Calculated properties

- Co4RhPt (C2): r²SCAN average volume per atom 12.2 Å³ per atom
- Hf2Si (Pnma), (103) surface: r²SCAN surface energy per unit area 2.00 J m-2
- YCr₂As₃ (P6₃/mcm): r2SCAN+rVV10 density 5.97 g/cm³, E_compound − E_competing phases 169 meV/atom, E_coh per atom 4.22 eV atom⁻¹, density of states at the Fermi energy 0.14 per eV per atom
- PmTaBr8 (P-1): r2SCAN+rVV10 average volume per atom 32.1 Å³ per atom
- AlHfBO₅ (P-1): the learned potential PET-MAD, at its own relaxed structure and not DFT's V0 (MLIP-relaxed structure) 9.67 Å³ per atom, formation energy from a machine learning potential at its own optimized geometries -3.223 eV atom⁻¹, energy relative to competing phases from a machine-learning potential at its own optimized geometries 62 meV/atom
- ZnMn₂MoO₆ (R3): r2SCAN+U+rVV10 bulk modulus B 94 GPa
- Co₂N (Cmmm), double counting: fixed, bands: pbesol, kelvin: 600: PBEsol+DMFT at 600 K with a fixed double counting, paramagnetic PM-state E_gap (DMFT) 0.0 eV, m*/m_band (DMFT) 2.54, DMFT-calculated electronic heat capacity coefficient per f.u. 36.7 mJ/(mol K²), maximum single-axis long-lived local moment of the paramagnetic phase from DMFT 0.84 μ_B, largest equal-time local moment ⟨m_z²⟩^(1/2) from dynamical mean-field theory (DMFT) 1.63 μ_B
- CaTi₂O₄ (Pnma), double counting: following, bands: r2scan, kelvin: 600: r2SCAN+DMFT at 600 K DMFT fractional weight of one magnetic ion species in the states at the poorer gap edge 0.00 %
- (11-20)-oriented SrYMgZr₂N₅ surface (P3m1): r²SCAN surface energy per unit area 1.83 J m-2
- Bi₂CuCoO₆ (P2₁/c): r2SCAN+U+rVV10 average volume per atom 11.5 Å³ per atom
- TaNi₃CuZn₂Al (P4/nmm): r²SCAN average volume per atom 12.6 Å³ per atom
- Co₂FeRuS₅ (P2₁): r2SCAN+rVV10 net magnetization 0.00 μB/atom
- Na₂FeIrO₆ (R3): r2SCAN+U (remark: the magnetic order is undecided) net magnetization 0.30 μB/atom
- W₂Ni₃B (P6₃/mmc): r²SCAN (remark: the magnetic order is undecided) maximum local magnetic moment 0.41 μ_B, volume magnetization μ0M 0.26 T, absolute spin polarisation at the Fermi level 11 %, lowest energy among non-FM spin configurations, referenced to FM 3 meV per magnetic atom
- Fe₂B₃ (Cmcm): r²SCAN shear modulus μ 127 GPa, modulus of elasticity in tension 319 GPa
- Cu₄ZnO₃ (C2): r²SCAN formation enthalpy -0.74 eV atom⁻¹
- FeGa₂Te₅ (Pmn2₁): r2SCAN+rVV10 density 6.04 g/cm³, E_compound − E_competing phases 35 meV/atom, E_coh per atom 3.18 eV atom⁻¹, density of states at the Fermi energy 0.13 per eV per atom
- BaAl₂O₃(TeO₃) (P-1): r²SCAN formation enthalpy -2.64 eV atom⁻¹
- PO (P-1): r2SCAN+rVV10 net magnetization 0.00 μB/atom
- Sb₂Se₃ (P31m): optB86b-vdW net magnetization 0.00 μB/atom
- AlNbIrTe₅ (P2₁/m): r2SCAN+rVV10 (remark: the magnetic order is undecided) maximum local magnetic moment 0.05 μ_B, volume magnetization μ0M 0.00 T, absolute spin polarisation at the Fermi level 4 %, lowest energy among non-FM spin configurations, referenced to FM 1 meV per magnetic atom
- Li₃YMn₂Zr₂N₆ (Cm): HSE mean altermagnetic spin-splitting energy calculated with the HSE06 hybrid functional 0.078 eV
- Lu₃Be₂Si₃ (Cmcm): r²SCAN shear modulus μ 75.6 GPa, modulus of elasticity in tension 180 GPa
- Au₄PCl (R-3m): r2SCAN+rVV10 net magnetization 0.00 μB/atom
- A15 Nb3Al (Pm-3n), (321) surface: GGA-PBEsol work function 3.89 eV
- LiHgBi (Pnma): r2SCAN+D4 average volume per atom 26.4 Å³ per atom
- Nb₈Mn₁₂Be₃Zn (P2/m), double counting: fixed, bands: pbesol, kelvin: 600: PBEsol+DMFT at 600 K with a fixed double counting, paramagnetic PM-state E_gap (DMFT) 0.0 eV, m*/m_band (DMFT) 1.53, DMFT-calculated electronic heat capacity coefficient per f.u. 97.8 mJ/(mol K²), maximum single-axis long-lived local moment of the paramagnetic phase from DMFT 0.60 μ_B, largest equal-time local moment ⟨m_z²⟩^(1/2) from dynamical mean-field theory (DMFT) 2.06 μ_B
- (1 0 0)-oriented rock-salt ScAs surface (Fm-3m): r2SCAN+rVV10 work function 4.39 eV
- Cs3Fe3(BO3)4 (P-43m): r2SCAN+U density 2.99 g/cm³, E_compound − E_competing phases 62 meV/atom
- NaMgScTeO₆ (P2₁): r²SCAN average volume per atom 10.9 Å³ per atom
- Ni₅Pt₇ (P4/mmm): r²SCAN bulk modulus B 232 GPa
- TaCoAs₂ (Pnma): r2SCAN+rVV10 formation enthalpy -0.10 eV atom⁻¹